Calculations on the magnesium tin bromide MgSnBr6 in #149 with HSE06 yield a K0 of 28 GPa.
Calculations on the copper tin antimonide CuSnSb in #216 with PBEsol yield a K0 of 75 GPa.
With r²SCAN, we obtain for the zirconium nickel silicide ZrNiSi2 in #63 a K0 of 169 GPa.
Calculations on CSe2 in #64 (pressurized to 4 GPa) with HSE06+D3(BJ) yield a K0 of 26 GPa.